Computed values

With HSE06, we obtain for a thin film exposing the (11-20) face of Cs<sub>2</sub>KI<sub>3</sub> (about 10 Å thick ({110} on the underlying cubic axes), with Rb for the outermost Cs) a theoretical smallest direct gap of 4.420 eV.
With HSE06, we obtain for tetragonal Rb<sub>2</sub>TeCl<sub>2</sub>Br<sub>4</sub>(101) in I4/m, tetragonal (6.1 Å film) an ionization energy of 6.66 eV.
With HSEsol, we obtain for tetragonal AuGaSe<sub>2</sub>(101) in P4<sub>2</sub>/m, tetragonal (8.8 Å film) an electron affinity of 3.51 eV.
Calculations on tetragonal La<sub>2</sub>BiTe in I4<sub>1</sub>/amd, tetragonal with PBEsol yield a bulk modulus of 57 GPa.
With r²SCAN, we obtain for a neutral Cd vacancy (VCd) (site 1 of 2) in tetragonal MgCd<sub>3</sub>Te<sub>4</sub> in I-42m, tetragonal (40-atom cell) a mean outward shift of the defect site's first shell of neighbours of -0.229 Å and a largest shift of a host atom of 0.231 Å.
With PBEsol, we obtain for orthorhombic HfAu in Pmma, orthorhombic a density of states within about 0.4 eV of the Fermi level of 0.930 states/eV per atom, a shear modulus (Hill average) of 28.57 GPa, a Young's modulus (Hill average) of 80.63 GPa, a Poisson's ratio (Hill average) of 0.411, a longitudinal speed of sound in a polycrystal of 3.366 km/s and a transverse speed of sound in a polycrystal of 1.308 km/s.
Calculations on a neutral Sn antisite on the Si site (SnSi) (next to 3 Si and 1 Sn) in monoclinic Si<sub>5</sub>C<sub>2</sub>Sn<sub>3</sub> in Cm, monoclinic (30-atom cell) with r²SCAN yield a density of states within about 0.4 eV of the Fermi level of 0.176 states/eV per atom.
Calculations on monoclinic Y<sub>2</sub>Sc<sub>5</sub>N<sub>7</sub> in C2/m, monoclinic with PET-MAD-S 1.6 (machine-learned potential) yield a lowest optical phonon at the zone centre (negative if imaginary) of 167.4 cm⁻¹.
With HISS, we obtain for monoclinic ZrTe<sub>2</sub>(001) in C2/m, monoclinic (14.5 Å film) a density of states within about 0.2 eV of the Fermi level of 0.221 states/eV per atom.
Calculations on orthorhombic K<sub>2</sub>Ag<sub>2</sub>GeSe<sub>4</sub>(001) in Fddd, orthorhombic (10.7 Å film) with PBEsol yield a surface energy of 0.20 J/m².
Calculations on trigonal KNaTeBr<sub>6</sub> in P312, trigonal with PBEsol yield a formation energy of -1.09 eV per atom.
Calculations on a neutral Al vacancy (VAl) in tetragonal Ca<sub>2</sub>AlO<sub>4</sub> in I4/mmm, tetragonal (35-atom cell) with mBEEF yield a density of states within about 0.4 eV of the Fermi level of 0.678 states/eV per atom.